Calculated properties

Crystal; Space group; System; Theory; Remark; Result
AgSe3; Im-3m; -; PET-OMat-S (machine-learned potential); -; compression modulus 72 GPa
rutile NbO2; -; -; r2SCAN+rVV10; -; N(E) within ~0.2 eV of E_F 0.457 states/eV per atom
Na2Mg2CS; P4mm; +1.5% biaxial strain in the (001) plane; PW91; -; computed minimum vertical band gap 0.868 eV
Ti2PtSe2Te4; P3m1; uniaxial ε_[11-20] = -4.5%, ε_⊥ = 0; rev-vdW-DF2; doubtful: the k-mesh, or the interpolation on it, may be too coarse; N(E) within ~0.2 eV of E_F 0.513 states/eV per atom
ordered ZnGeAs0.5P1.5; C2; under 1.5 GPa; PBE+D3; -; directionally averaged hole effective mass (harmonic mean) 0.184 m₀
BaCaZr2O6; P4/mmm; on the lattice of SrCaZr2O6; r2SCANh; -; computed minimum vertical band gap 4.999 eV
Y3AlO6; Cm; (001) biaxial strain, ε = +2.4%; PET-OMAD-S (machine-learned potential); -; cell volume per atom 14 Å³/atom
ordered FeTa2S2.5Se2.5; Cm; spin polarization neglected; RPBE; -; N(E) within ~0.4 eV of E_F 0.406 states/eV per atom
ordered Sn0.25Ge0.25Si0.5O2; Pm; under 5 GPa; revPBE+D3(BJ); -; directionally averaged hole effective mass (harmonic mean) 1.448 m₀
Li2CuSb; F-43m; (001) biaxial strain, ε = +2%; r²SCAN; without LO-TO splitting; highest Γ-point phonon frequency 355 cm-1
MgSnCSe; R3m; uniaxially strained by -2.4% along [11-20]; GGA-PBEsol; -; lowest ω_opt(Γ) (< 0 if imaginary) 88.33 cm-1
SrHfO2; R3m; -; DFT-LDA; doubtful: it includes the strain energy of another functional's geometry; formation energy from the elements -2.7 eV atom⁻¹